Simulation summary

[HISS] an O vacancy with added S near the interface of amorphous Al2O3 on amorphous InGaZnO4, 0.4 Å into the amorphous Al2O3 from interface 2 (remark: one site in one model; the defect moves or rebonds away from this site; includes a wider rearrangement of the stack; an unsure charge correction; its depth differs with its charge; the same calculation in HSE06 missed its lab check): +6/+2 CTL referenced to the VBM of amorphous InGaZnO4 = 2.07 eV
[r2SCAN+rVV10 on r2SCAN geometries] calcium fluoride (CaF2) (Fm-3m), cleavage along the (100) plane, fluorite-type structure, a cut that shares one atomic plane's atoms between the two sides, with F outermost on both sides (remark: not checked against measurements; this cut was chosen for its relaxed work, and a flat one may break fewer bonds): ideal work of separation W_sep to create two unrelaxed surfaces = 3.00 J/m^2, rigid-block cohesive strength estimated at the separation of maximum traction in r2SCAN = 20.0 GPa
[r2SCAN ΔSCF on r2SCAN+rVV10 geometries] hydroxylated wz-ZnO(0001) (5.6 μ-OH nm⁻²), surface Zn atom (bonded to 4 O; 1.3 Å below the adsorbate-free surface's top heavy atom; one of 4 alike) beside intact adsorbed C2H4, coverage 0.92 per nm² (remark: the slab has an unscreened polarization field; the slab's own field lowers the top's lines by roughly 0.2 eV against the substrate's; a bond of the surface opens): XPS chemical shift of Zn 2p3/2 from the substrate component = 0.41 eV, Zn 2p3/2 XPS shift due to initial-state effects, measured from the substrate's own peak = 0.22 eV
[PBE0-D3(BJ)/SMD//B3LYP-D4] the aqueous cleavage of the Si-N bond of Si(CH3)3-NHSiH3 (a cluster model of SiCN) by H2F3⁻, 3 further explicit waters, etchant at 1 mol/L, direct path with no adduct (remark: this method missed its lab check; the change with temperature is unreliable; ωB97M-V's Si-N barriers are far below those from measured etch rates): log₁₀(k_TST/s⁻¹) per bond (80 °C, [etchant] = 1 M) = 2.4
[PBEsol on r2SCAN geometries] titanium monocarbide (TiC) (Fm-3m), migration of the In interstitial (remark: not checked against measurements): migration energy for three-dimensional diffusion = 4.89 eV, transition-state solution energy of In, highest saddle, vs. elemental bulk In = 13.60 eV, energy cost of the true interstitial over the most stable form, where it replaces a host atom on its site = 3.89 eV, migration barrier for purely interstitial diffusion, without occupying a host lattice site = 1.13 eV
[HSE06 on r2SCAN geometries] non-crystalline In–Ga–Zn oxide with [In]:[Ga]:[Zn] = 3:1:1, Ga atom (bonded to 5 O at 1.82 to 2.14 Å), defect-free, quenched sample 7 (remark: such values missed their lab check; a learned potential made the glass): ⁷¹Ga quadrupolar coupling constant C_Q = -29.9 MHz
[r²SCAN] amorphous In-Ga-Zn oxide (In:Ga:Zn = 1:2:1), Ga atom (bonded to 4 O; 1.93 Å from the defect) at an O vacancy (charge +2; the missing O was bonded to 1 In, 1 Ga and 1 Zn; nearest metals Ga at 1.9 Å, Zn at 2.1 Å, In at 3.0 Å, In at 3.1 Å and In at 3.4 Å) (remark: such values missed their lab check; a learned potential made the glass; the structure isn't a minimum in HSE06; includes a lasting rearrangement of the glass): ⁷¹Ga quadrupolar coupling constant C_Q = -19.0 MHz, quadrupolar asymmetry = 0.81
[RPBE] H interface diffusion at the Cu(111) ∥ Ti(0001) CSL interface, matched at 4:3 surface cells, rotated by 30°, Ti strained by -0.6% and -0.6% (remark: the same calculation in r2SCAN missed its lab check; an idealized interface; the defect probably lies lower away from the interface): interstitial hydrogen energy relative to the most stable hydrogen state there = 0.00 eV
[DD-r2SCAN] hexagonal lanthana, La-site Fe (FeLa), net spin 4 μB at charge -1 and 3 μB at charge -2 (remark: it has rearranged away from the named sites; such values missed their lab check): vertical photoionisation energy for electron release from charge state -2 = 2.79 eV
[r2SCAN+rVV10] Ca-Ti co-doped h-BN-like AlN (16.7% Ca, 16.7% Ti of cation sites), constrained to be planar, clamped to the wurtzite phase's (0001) plane at +1% biaxial strain, one quasi-random Al32Ca8Ti8N48 cell: unit-cell volume per cation site = 20.98 Å³, c/a = 1.370, σin-plane, mean (+ tensile, − compressive) = -20.0 GPa
[r2SCAN ΔSCF] baddeleyite-type hafnia, F–Zr defect pair (F_i–Zr_Hf), charge -1, atom: F with 2 Hf at 2.15 to 2.29 Å, 6 O at 2.26 to 2.58 Å and 1 Zr at 2.43 Å, part of the defect (remark: such values missed their lab check, which had only other elements): F 1s BE shift referenced to the fluorine-on-oxygen defect with charge +1 = -2.16 eV, initial-state term of ΔEB(F 1s) (reference: F on the O site, defect charge +1) = -1.97 eV, final-state component of the F 1s CLS (vs. F_O with q = +1) = -0.19 eV
[DD-PBE0 on HSE06 geometries] HfZrO4 (Pc), N on O's site next to N on O's site, polar orthorhombic phase, Hf and Zr in alternate (001) planes, charge +1, spin 1/2, on the O site with 1 Hf and 2 Zr at a mean 2.11 Å and the O site with 1 Hf and 2 Zr at a mean 2.11 Å, about C1 symmetry, nucleus: Zr with 5 O at 2.05 to 2.22 Å and 2 N at 2.06 to 2.20 Å, 2.06 Å from the atom with the most spin (remark: the isotropic part lacks core polarization): anisotropic component (A∥ − A_iso)/2 of the ⁹¹Zr hyperfine tensor = -1.77 MHz
[r2SCAN ΔSCF on r2SCAN+rVV10 geometries] pristine molybdenum (110) substrate, Si atom (in BrSi; bonded to Br, and to 4 Mo of the surface) of reacted SiBr4 (split into BrSi (on Mo) and 3 × Br (on Mo)), coverage 0.89 per nm² (remark: not checked against measurements; other products may be lower): EB(Si 2p3/2) + Φ(adsorbate-free surface) − EB(Si 2p3/2 of Si bonded to 4 Br in gas-phase SiBr4) = -5.99 eV, initial-state Si 2p3/2 binding energy shift (vs. Si bound to 4 Br in gaseous SiBr4, work function of the adsorbate-free surface added) = -2.94 eV, final-state (FS) term of the Si 2p3/2 CLS (ref. Si bound to 4 Br in SiBr4 gas, adsorbate-free surface WF added) = -3.05 eV
[DD-r2SCAN + one-dimensional multiphonon theory with HSE06 coupling] zinc-blende AlAs (F-43m), vacancy of Al, net spin 2 μB at charge -1 and 1 μB at charge -2 (remark: the spin is unsure; the carrier changes its orbital on the way; from an extrapolated curve; other routes probably dominate; such values missed their lab check badly, and real capture can be far faster): hole-capture cross section of the -2 charge state at room temperature, direct multiphonon process = 1.2e-24 cm²
[HSE06-D3(BJ)//r2SCAN+rVV10 with a CCSD(T) cluster correction] β-Si3N4(0001) with 6.0 F and 6.0 NH per nm², etch step (*N)2(*NH)SiF + Cl(g) → (*N)2SiClF + *NH• (Cl• breaking the Si-N back bond (to *NH), from the Si side), 1.50 nm² cell (remark: this method missed its lab check on barriers; a higher saddle may lie on the way; a lower path may exist; any barrier to the etchant's arrival is left out; semilocal DFT tends to lower or remove radicals' barriers; the gas has taken charge in one state, which semilocal DFT tends to put too low; the saddle covers only a later part of the step; the saddle may be that of another motion): Ea from the adsorbed state = 4.38 eV, Ea,overall (largest rise from any state to a later one) = 4.41 eV
[HSE] dangling bond of Ge3≡Ge• type near the Ge(001)/SiO2 interface, 1.0 Å into the Ge from interface 2 (remark: one site in one model): total spin magnetic moment (q = -1) = 0.00 μB, length of the shortest bond formed by the Ge atom, with Ge, in the -1 charge state = 2.531 Å, q_IAO(Ge), charge state -1 = -0.04 e
[harmonic transition-state theory on r2SCAN+rVV10//rev-vdW-DF2] the reaction Hf(NH)F4* → Hf(NH)F3* + F* on Hf/N-terminated HfN(100) (remark: the same calculation in rev-vdW-DF2 missed its lab check on barriers): log10 of the forward rate constant in s⁻¹ at 200 °C = -1.9, log10 of the forward rate constant in s⁻¹ at 300 °C = 0.7, log10 of the forward rate constant in s⁻¹ at 400 °C = 2.5, log10 of the backward rate constant in site⁻¹ s⁻¹ at 300 °C and unit coverages = 4.9
[binary-encounter-Bethe (BEB) theory on G0W0 levels//ωB97X-D3(BJ)] gaseous SiF2(OSiMe3), name: difluoro(trimethylsiloxo)silicon (remark: not checked against measurements): total electron impact ionisation cross-section at 10 eV = 0.0301 Å², total electron impact ionisation cross-section at 12 eV = 0.331 Å², total electron impact ionisation cross-section at 15 eV = 1.49 Å², total electron impact ionisation cross-section at 20 eV = 5.35 Å², total electron impact ionisation cross-section at 30 eV = 11.5 Å², total electron impact ionisation cross-section at 50 eV = 16.8 Å²
[r2SCAN+rVV10//rev-vdW-DF2] Al(CH3CH(CH2)CH3)2(Me-amd) adsorbed on Al/Cu-terminated η2-CuAl(001) (axes b < c < a), Me-amd: N,N'-dimethylacetamidinate (remark: the same calculation in rev-vdW-DF2 missed its lab check on binding energies; some starts fell apart, so it may be short-lived): harmonic-oscillator adsorption free energy at 10 Pa, 200 °C = -0.33 eV, harmonic-oscillator adsorption free energy at 10 Pa, 300 °C = 0.04 eV, harmonic-oscillator adsorption free energy at 10 Pa, 400 °C = 0.41 eV
[r²SCAN] rock-salt AlN co-doped with 4.17 at.% B and 4.17 at.% Gd (cation basis), stress-free, one quasi-random Al44B2Gd2N48 cell (remark: the same calculation in r2SCAN+rVV10 missed its lab check): relative energy (wurtzite phase = 0) = 413.3 meV per formula unit
[HSE06 ΔSCF on r2SCAN geometries] amorphous In-Ga-Zn oxide (In:Ga:Zn = 1:1:2), O atom (of those within 4 Å) whose 1s level changes most at an O vacancy holding one H (charge +1) (remark: not checked against measurements; a learned potential made the glass; some sites include a lasting rearrangement of the glass): site-to-site variation (1σ) in the O 1s core-level shift across 24 sites = 0.52 eV
[r²SCAN] carbon dangling bond (three silicon neighbors) with added oxygen near the interface between SiO2 and the polar faces of 4H-SiC, 0.9 Å into the 4H-SiC from interface 2, the C face, (000-1), of 4H-SiC against SiO2 (remark: one site in one model; a lower structure may be missing; the passivant also bonds to other atoms; the same calculation in HSE06 missed its lab check): trap energy ET − EV for the 0/-1 transition, with EV of 4H-SiC = 1.54 eV
[r2SCAN+rVV10//rev-vdW-DF2] reaction C2H2* → 2 CH* on Sc/Si-terminated ScSi(010) (axes c < a < b) (remark: not checked against measurements): reaction energy with each species adsorbed separately = 0.15 eV
[G0W0@ωB97X-D3(BJ)//ωB97X-D3(BJ)] gaseous (CF3CO)2O, name: trifluoroacetic anhydride (remark: not checked against measurements): binding energy of occupied level 21, counted from the highest, with levels of like energy grouped = 26.5 eV, binding energy of occupied level 22, counted from the highest, with levels of like energy grouped = 33.6 eV, binding energy of occupied level 23, counted from the highest, with levels of like energy grouped = 34.7 eV, binding energy of occupied level 24, counted from the highest, with levels of like energy grouped = 36.5 eV, binding energy of occupied level 25, counted from the highest, with levels of like energy grouped = 39.2 eV
[PBEsol on rescaled r2SCAN geometries] trinickel silicide (Ni3Si) (Pm-3m), V_Si–Ar complex (remark: not checked against measurements; the lowest interstitial has a host atom off its site, which may take a high barrier to reach; in the undisturbed crystal it would dissolve less, bind to vacancies more strongly and perhaps move faster; the small cell strains the interstitial, raising its energy): log10 of the vacancy-to-host-atom ratio at which half of the argon is trapped at 100 °C = -90.2, log10 of the vacancy-to-host-atom ratio at which half of the argon is trapped at 400 °C = -49.5, log10 of the vacancy-to-host-atom ratio at which half of the argon is trapped at 800 °C = -30.6
[r2SCAN+rVV10] dimerized Si(100) slab (2×1 reconstruction, one terminal H per dimer atom), band of the N-C stretch of CH2 bonded to C and N (mixed with the rock of CH3 bonded to C; the higher in wavenumber of 2 such; one mode per cell) at the reacting site after the step Si-H* + Hf(NEt2)4 → Si-Hf(NEt2)3* + HNEt2, 1.2 nm² cell (remark: the product may have lower forms): harmonic wavenumber = 1216 cm-1
[r²SCAN] an N vacancy near the interface of Al2O3 on Al0.25Ga0.75N(0001), 3.5 Å into the Al0.25Ga0.75N from interface 2, the N face, (000-1), of Al0.25Ga0.75N against Al2O3, at a site bonded to 4 Ga (remark: one site in one model; the same calculation in HSE06 missed its lab check): effective Hubbard correlation energy U of the defect at charge +1 = 2.34 eV, effective Hubbard correlation energy U of the defect at charge 0 = 0.06 eV
[RPBE on rescaled r2SCAN geometries] Ni2Al3 (P-3m1), suspended (11-20)-oriented film, 0.8 nm in thickness,, 4 atomic layers, 300 K, current along [1-100] (remark: not checked against measurements): ballistic conductance per unit width at E − EF = -0.2 eV = 7.19 G₀/nm, ballistic conductance per unit width at E − EF = -0.1 eV = 6.69 G₀/nm, ballistic conductance per unit width at E − EF = +0.1 eV = 7.56 G₀/nm, ballistic conductance per unit width at E − EF = +0.2 eV = 7.48 G₀/nm
[HSE06 on r2SCAN geometries] non-crystalline In–Ga–Zn oxide with [In]:[Ga]:[Zn] = 2:3:1, In atom (bonded to 6 O; 3.48 Å from the defect) at interstitial H (charge +1; as a hydroxyl; nearest metals Ga at 2.4 Å, Ga at 2.5 Å, Ga at 3.2 Å, Ga at 3.2 Å and In at 3.5 Å) (remark: such values missed their lab check, which had only other elements; a learned potential made the glass; includes a lasting rearrangement of the glass; the sign means little, as η is near 1): ¹¹⁵In quadrupolar coupling constant C_Q = 165 MHz
[RPBE] Pd at the Ru(0001)/O-terminated α-quartz SiO2(0001) coincidence interface, one solute atom per 0.82 nm², matched at 13:4 surface cells, rotated by 13.9°, SiO2 strained by -0.9% and -0.9% (remark: the same calculation in r2SCAN missed its lab check; an idealized interface, with no sites tried inside the SiO2; the fracture surfaces are metastable; the bare oxygen-rich face may have a lower form): solute-induced change in the work of separation per solute atom in the Rice-Wang model, solute on the Ru side after fracture (negative = embrittling) = -0.18 eV
[r2SCAN-D4//ωB97X-D3(BJ)] gas-phase ion-pair formation e⁻ + Fe(CO)4(PMe3) → Fe(CO)4⁻ + PMe3⁺ + e⁻ (remark: not checked against measurements; the double hybrid and the other functionals disagree): Eth (thermochemical, 0 K) = 7.29 eV
[r²SCAN] amorphous In-Ga oxide (In:Ga = 2:1), In atom (bonded to 5 O and 1 H; to 5 O without the defect; 1.80 Å from the defect) at interstitial H (charge -1; as H on metal; nearest metals In at 1.8 Å, In at 1.8 Å, Ga at 3.0 Å, Ga at 3.1 Å and In at 3.3 Å) (remark: not checked against measurements; a learned potential made the glass; usually not the lowest form at this charge; without the cell's charged background, about 0.2 eV higher per unit of positive charge; with the core hole its sign may differ): In 1s binding energy shift without final-state effects, relative to the In average in the defect-free film = -0.24 eV, ΔEB(In 1s, initial state) with respect to the same site in the defect-free cell = -0.08 eV